Calculated properties

Q: What does HSE06 at r2SCAN's lattice give for Cl on Te's site next to interstitial H in zinc-blende CdTe [F-43m] (charge 0, Cs symmetry)?
A: The ⟨d(H–Cd)⟩ (defect H, 2 neighbors, 64-site cell, 1 k-point) is 1.891 Å and the ⟨d(Cl–Cd)⟩ (defect Cl, 2 neighbors, 64-site cell, 1 k-point) is 2.616 Å.